DFT results

1. AlBN₂ (P3m1, No. 156), under uniaxial strain of -3% in the [112̄0] direction, other dimensions fixed: PBEsol+D3(BJ) electron band mass 0.48 m₀
2. CsLiMoS₄ (F4̄3m, No. 216): SCAN electron band mass 2.98 m₀
3. GeSi₃O₈ (C2, No. 5), (001) in-plane biaxial strain of -0.8%: DFT-LDA electron band mass 0.56 m₀
4. YScTi2O7 (C2), +1% uniaxial strain along [100]: DFT (PBEsol) (remark: doubtful) electron band mass 3.53 m₀
5. SnZrTiS₆, atomically thin sheet: r2SCAN meta-GGA electron band mass 0.53 m₀
6. LiCuCl₂ (R3̄m, No. 166), under an applied pressure of 3 GPa: PW91 electron band mass 0.39 m₀
7. GaAl5P3As3 (P3m1), +2% biaxial strain in the (0001) plane, other dimensions held: PBEsol+D3(BJ) electron band mass 0.34 m₀
8. Ta₃NbN₄O₄ (Cm, No. 8): GLLB-SC electron band mass 1.83 m₀